## wurtzite AlN, Y-C pair (Y_Al–C_N), most stable geometry for each charge state
HSE06 results
remark: the pair may not be bound; not checked against measurements
change in formation energy at a hydrostatic volume change of -1.5% (charge -1, Fermi level at the valence band top): 323 meV
change in formation energy at a hydrostatic volume change of +1.5% (charge -1, Fermi level at the valence band top): -317 meV
change in formation energy at -2% biaxial strain in the (001) plane (charge -1, Fermi level at the valence band top): 1088 meV
change in formation energy at +2% biaxial strain in the (001) plane (charge -1, Fermi level at the valence band top): -1096 meV
change in formation energy at -1% strain under uniaxial stress along [100] in the most favourable orientation (charge -1, Fermi level at the valence band top): 195 meV
change in formation energy at +1% strain under uniaxial stress along [100] in the most favourable orientation (charge -1, Fermi level at the valence band top): -200 meV

## HfZrO₄ (Pc), Ti-La pair (Ti_Hf–La_Zr), chemically ordered alloy, most stable configuration at every charge state
HSE06 results
remark: the supercell may bias an open shell's anisotropy; not checked against measurements
change in formation energy at a hydrostatic volume change of -1.5% (charge -2, Fermi level at the valence band top): 272 meV
change in formation energy at a hydrostatic volume change of +1.5% (charge -2, Fermi level at the valence band top): -261 meV
change in formation energy at -2% biaxial strain in the (001) plane (charge -2, Fermi level at the valence band top): 400 meV
change in formation energy at +2% biaxial strain in the (001) plane (charge -2, Fermi level at the valence band top): -413 meV
change in formation energy at -1% strain under uniaxial stress along [100] (charge -2, Fermi level at the valence band top): 24 meV
change in formation energy at +1% strain under uniaxial stress along [100] (charge -2, Fermi level at the valence band top): -29 meV